Calculated properties

YCu26 (Fm-3m) | DFT-PBEsol | theoretical band gap 0.00 eV